(001) surface of monoclinic HfO2, hydroxylated with 7.6 bridging OH per nm², reaction O-H* + O-ZnEt* → (O)2Zn* + C2H6 (later ligand exchange; following O-H* + ZnEt2 → O-ZnEt* + C2H6; the grafted Zn is bonded to two O and one OH of the surface), cell area 1.06 nm²; rev-vdW-DF2//r²SCAN+rVV10 (remark: not checked against measurements); reaction energy (to the separated products) 1.13 eV; reaction energy (to the separated products, at the best site found) 0.65 eV